| formula | space group | case | functional | result |
|---|---|---|---|---|
| KLaRuO4 | I4mm | N substituting for O (next to 1 Ru), under +3% of biaxial strain in the (001) plane, 25% N | GGA-PBE | average DOS within approximately ±0.4 eV of the Fermi level 0.816 states/eV per atom |
| Al2W3Ti3C4 | P-3m1 | Nb substitutional on Ti (Nb(Ti)) (3-fold site), 1 in 12 | GGA-PBE | average DOS within approximately ±0.4 eV of the Fermi level 0.362 states/eV per atom |
| PtPdTe2 | R3m | As substitutional on Te (As(Te)) (next to 3 Pt), 25% As | rev-vdW-DF2 | average DOS within approximately ±0.4 eV of the Fermi level 0.506 states/eV per atom |
| β-Cu2P2O7 | - | - | GGA-PBE | average DOS within approximately ±0.4 eV of the Fermi level 0.136 states/eV per atom; near-EF spin polarization -12.79 %; maximum local spin moment 0.633 μB |